DFT results

HSE06 hybrid DFT gives an ultrathin sheet of orthorhombic PdGeS3 (space group Cmc21, No. 36) (3 layers thick) (remark: doubtful: the cell may not be fully relaxed) a valence band maximum below the vacuum level of 6.1 eV.